{"compound": "Al on a Ru site at the Σ9 (221)[1-10] symmetric tilt grain boundary of CsCl-structured RuAl", "system": "most stable site, one antisite atom per 0.80 nm²", "method": "r²SCAN", "shortest Al-Ru bond length at the antisite atom [angstrom]": 2.44, "nearest-neighbour Al-Al distance of the antisite atom [angstrom]": 2.52, "Bader atomic charge, Al antisite atom [e]": 1.49, "site volume of the Al antisite atom by Voronoi analysis [Å³]": 14.9}